Compound; Case; Theory; Remark; Result
a-In–Ga–Zn–O with cation ratio In:Ga:Zn = 2:3:1; Ga atom (bonded to 4 O at 1.81 to 1.86 Å), defect-free, quenched sample 6; r²SCAN; "such values missed their lab check; a learned potential made the glass"; "C_Q (e²qQ/h) of ⁷¹Ga -11.1 MHz; electric field gradient asymmetry parameter 0.22"
non-crystalline Ga-Zn oxide of metal composition Ga:Zn = 5:1; "Ga atom (bonded to 5 O; 3.17 Å from the defect) at interstitial H (charge -1; as a hydroxyl; nearest metals Ga at 2.3 Å, Ga at 2.6 Å, Ga at 2.7 Å, Zn at 3.0 Å and Ga at 3.2 Å)"; HSE06 on r2SCAN geometries; "such values missed their lab check; a learned potential made the glass; metals trap two of the electrons; includes a lasting rearrangement of the glass"; C_Q (e²qQ/h) of ⁷¹Ga 23.8 MHz
non-crystalline In-Ga oxide of metal composition In:Ga = 1:5; Ga atom (bonded to 4 O at 1.84 to 1.89 Å) (the 3rd highest in coupling of 3 such), defect-free, quenched sample 3; HSE06 on r2SCAN geometries; "such values missed their lab check; a learned potential made the glass; the sign means little, as η is near 1"; C_Q (e²qQ/h) of ⁷¹Ga -16.7 MHz
a-In–Ga–Zn–O with cation ratio In:Ga:Zn = 1:3:2; "Ga atom (bonded to 4 O; 3.55 Å from the defect) (the higher in coupling of 2 such) at interstitial H (charge +1; as a hydroxyl; nearest metals Zn at 2.4 Å, In at 2.5 Å, Zn at 2.6 Å, Ga at 2.8 Å and Zn at 3.5 Å)"; r²SCAN; "such values missed their lab check; a learned potential made the glass"; "C_Q (e²qQ/h) of ⁷¹Ga 11.1 MHz; electric field gradient asymmetry parameter 0.82"
a-In–Ga–Zn–O with cation ratio In:Ga:Zn = 3:2:1; "Ga atom (neighbours O at 1.81, 1.81, 1.86 and 1.94 Å; nearest metal Zn at 3.11 Å; 3.5 Å from the defect) at an O vacancy (charge +2; the missing O was bonded to 1 In and 2 Ga; nearest metals In at 1.9 Å, Ga at 2.2 Å, Ga at 2.7 Å, Ga at 3.4 Å and Ga at 3.5 Å)"; HSE06 on r2SCAN geometries; "such values missed their lab check; a learned potential made the glass; includes a lasting rearrangement of the glass"; "C_Q (e²qQ/h) of ⁷¹Ga -24.8 MHz; electric field gradient asymmetry parameter 0.67"
a-In–Ga–Zn–O with cation ratio In:Ga:Zn = 1:4:1; "Ga atom (bonded to 4 O; 2.73 Å from the defect) at interstitial H (charge -1; as a hydroxyl; nearest metals In at 2.4 Å, Ga at 2.5 Å, Ga at 2.7 Å, In at 2.8 Å and In at 2.8 Å)"; HSE06 on r2SCAN geometries; "such values missed their lab check; a learned potential made the glass; metals trap two of the electrons, and in HSE06 such forms are almost never as stable as charge +1; includes a lasting rearrangement of the glass"; C_Q (e²qQ/h) of ⁷¹Ga -8.9 MHz
Ga₂O₃ (amorphous); "Ga atom (bonded to 4 O; 3.17 Å from the defect) at an O vacancy (charge 0; the missing O was bonded to 3 Ga; nearest metals Ga at 1.5 Å, Ga at 1.6 Å, Ga at 2.1 Å, Ga at 3.2 Å and Ga at 3.4 Å)"; LAK on r2SCAN geometries; "such values missed their lab check; a learned potential made the glass"; C_Q (e²qQ/h) of ⁷¹Ga 26.5 MHz
non-crystalline Ga-Zn oxide of metal composition Ga:Zn = 1:1; "Ga atom (bonded to 4 O; 3.77 Å from the defect) at interstitial H (charge +1; as a hydroxyl; nearest metals Zn at 2.3 Å, Zn at 2.4 Å, Zn at 2.4 Å, Zn at 2.6 Å and Ga at 3.6 Å)"; HSE06 on r2SCAN geometries; "such values missed their lab check; a learned potential made the glass"; C_Q (e²qQ/h) of ⁷¹Ga 7.0 MHz